DFT results

crystal, system, theory, avg. in-plane σ2D (tension > 0) [N/m]
AgSbGa2S5, "sheet, +2% biaxial strain in its plane", PBEsol, 2.337